Simulation summary

- TiAs2S6 in R3, +1.5% biaxial strain in the (0001) plane, other dimensions held: r2SCAN+D3(BJ) calculated energy band gap 1.47 eV
- ZrGe in Cmcm: optB88-vdW calculated energy band gap 0.00 eV [experiment: ZrGe (Pnma): band gap = 0 eV (metallic, no gap)]